Computed values

crystal; symmetry; case; method; remark; result; measured
hexagonal-diamond Ge; -; neutral point defect Fᵢ, vs. pure elements, 48 atoms/cell; vdW-DF-cx; doubtful: it includes the strain energy of another functional's geometry; defect formation enthalpy ΔHf -2.6 eV; -
GeSb₂Se₂Te₂; R3̄m, #166; point defect P_Se, substitution level 1/8; PBEsol; -; "lattice parameter a 4.102 Å; c-axis lattice parameter 37.56 Å; mean distance between the dopant and its 6 nearest neighbours 2.823 Å; relative change in volume per atom -0.688 %"; -
MnFe₂Co; P3m1, #156; (112̄0) face, 4.9 Å thick film; PBE; doubtful: the cells may differ in a second way, such as a distortion that only some of them made, so their differences needn't come from the stated change; electron work function 4.3 eV; -
Al4N3F3; C2; -; PBE; -; "transverse wave speed cT in a polycrystalline solid 4.969 km s⁻¹; elastic-constant Debye temperature TD 761.4 K"; -
SiO2; P6322; neutral Li interstitial, 36-atom cell, Si-rich; PBEsol+D3(BJ); doubtful: it includes the strain energy of another functional's geometry; defect formation enthalpy ΔHf 1.2 eV; -
TaWSe4; P-6m2; neutral Ta vacancy, 24-atom cell; PBE+D3(BJ); -; "average outward movement of the atoms coordinating the defect site -0.006 Å; maximum host-atom displacement 0.093 Å"; -
LaYO₃; C2/m, #12; (001) face, 5.7 Å thick film; r2SCAN; -; conduction band minimum below the vacuum level 1.3 eV; -
Sn2Ge3SiN8; Pm; -; AM05; -; volume 13 Å³ per atom; -
wurtzite InP; -; -; revPBE; doubtful: it includes the strain energy of another functional's geometry; enthalpy of formation -0.3 eV atom⁻¹; InP (F-43m): formation enthalpy -88.7 kJ/mol, or -0.46 eV/atom (298 K)
AlIn3Sb2Bi2; Fmm2; -; optB88-vdW; -; density of electronic states g(E) within roughly 0.4 eV on either side of the Fermi level 0.379 states/eV per atom; -
SnGeO4; Pmn21; (100) surface, 4.6 Å film; rigid-ion Morse (force field); -; surface energy γ 2.6 J/m^2; -
delafossite CuInO₂; -; point defect Hg_In, substitution level 1/7; PBE+D3; doubtful: a missing or small moment may come from starting with too little spin, or none; "total spin magnetic moment of the cell 0.000 Bohr magnetons; maximum local spin moment 0.000 Bohr magnetons"; -
B₂AsSb; R3m, #160; -; revPBE+D3(BJ); -; "computed largest gap near EF 0.881 eV; computed E_LUMO − E_HOMO 0.881 eV"; -
hexagonal CdS; -; (112̄0) face, 8.2 Å thick film; PET-OMat-S+D3(BJ) (machine-learned potential); -; surface energy γ 0.5 J/m^2; -
fluorite CaF₂; -; (111) face, 18.8 Å thick film; PET-MAD-S 1.6 (machine-learned potential); -; surface energy γ 0.5 J/m^2; surface energy 0.45 J/m² (single crystal, (111) face, low temperature, cleavage)
Ga₃As₂Sb; C2, #5; -; PET-OMAD-S (machine-learned potential); -; volume 25 Å³ per atom; -
MgCuAl2; Cmcm; (001) surface, 3.5 Å film; PBEsol; -; "nearest-neighbor distance averaged over all atoms 2.519 Å; distance between the top and bottom atomic planes of the slab 2.610 Å; separation of the closest pair of atoms 2.481 Å"; -
CoNiGe₂; Pmc2₁, #26; point defect Li_Co, 12.5% Li substitution; r²SCAN+rVV10; -; density of electronic states g(E) within roughly 0.4 eV on either side of the Fermi level 0.343 states/eV per atom; -
MgMnTe2; P-4m2; Ga substituting for Mg, 1 in 8; HSE06; doubtful; total spin magnetic moment of the cell 1 Bohr magnetons; -
Cd₂PI; P3m1, #156; (112̄0) face, 6.5 Å thick film; PBE0@PBE; -; computed lowest direct bandgap 2.977 eV; -
Ga₂AsSb; P3m1, #156; (112̄0) face, 6.3 Å thick film; HSE06+D4; -; computed lowest direct bandgap 1.565 eV; bulk GaAs0.5Sb0.5 (alloy, F-43m): band gap 0.81 eV
Si₂GeSn; P3m1, #156; neutral point defect Hᵢ, cell size N_atoms = 32; LDA; -; density of electronic states g(E) within roughly 0.4 eV on either side of the Fermi level 0.138 states/eV per atom; -
In2GaP3; P3m1; Sn substituting for In (site 2 of 2), 1 in 8; MACE-MPA-0 (machine-learned potential); -; substitutional energy 0.6 eV; -
Sc₆GaAlC₂; P4/mmm, #123; neutral point defect Gaᵢ, cell size N_atoms = 30; optB88-vdW; -; density of electronic states g(E) within roughly 0.4 eV on either side of the Fermi level 0.337 states/eV per atom; -